Computed values

| Crystal | Symmetry | Theory | Remark | E_mix (ref. Pd2NiSn and Pd2AgSn, both P4/mmm) [meV/atom] |
|---|---|---|---|---|
| Pd6Ni2AgSn3 | C2/m | vdW-DF-C09 | doubtful: it includes the strain energy of another functional's geometry | 6.239 |